DFT (r2SCAN) gives the (100) Sr3Sn2O7 surface (Cmcm) (O-terminated, with Sr beneath) a shift of the outer O atoms toward the vacuum, relative to the slab midplane of -0.02 Å.